Calculated properties

Formula; Symmetry; Theory; Result
Sr2InAlO5; Cmc21; r²SCAN; "elastic stiffness C44 60.2 GPa; elastic stiffness C55 60.0 GPa; elastic stiffness C66 72.1 GPa"
SrMgCuSn2; I-4m2; r²SCAN; "elastic stiffness C11 88.0 GPa; elastic stiffness C12 30.2 GPa; elastic stiffness C13 30.7 GPa; elastic stiffness C33 102 GPa; elastic stiffness C44 29.0 GPa; elastic stiffness C66 24.3 GPa"
Sc4Sb2PS; P2/m; r²SCAN; "elastic stiffness C11 145 GPa; elastic stiffness C12 42.5 GPa; elastic stiffness C13 59.7 GPa; elastic stiffness C22 145 GPa; elastic stiffness C23 60.4 GPa; elastic stiffness C33 143 GPa"
SrPtAsO6; P312; r²SCAN; "elastic stiffness C11 233 GPa; elastic stiffness C12 139 GPa; elastic stiffness C13 63.6 GPa; elastic stiffness C33 129 GPa; elastic stiffness C44 40.9 GPa; elastic stiffness C15 24.8 GPa"
CuAlSnSe4; I-4; r2SCAN+rVV10; "elastic stiffness C11 60.5 GPa; elastic stiffness C12 30.7 GPa; elastic stiffness C13 33.7 GPa; elastic stiffness C33 65.3 GPa; elastic stiffness C44 32.6 GPa; elastic stiffness C66 34.1 GPa"
Fe2HfGe; Fm-3m; r²SCAN; "elastic stiffness C11 324 GPa; elastic stiffness C12 69.4 GPa; elastic stiffness C44 120 GPa"
Bi2NiMnO6; R3; r2SCAN+U; "elastic stiffness C11 244 GPa; elastic stiffness C12 129 GPa; elastic stiffness C13 70.5 GPa; elastic stiffness C33 168 GPa; elastic stiffness C44 66.9 GPa; elastic stiffness C14 6.0 GPa"
La3Mg3Zn8; Immm; r²SCAN; "elastic stiffness C44 35.5 GPa; elastic stiffness C55 22.7 GPa; elastic stiffness C66 35.7 GPa"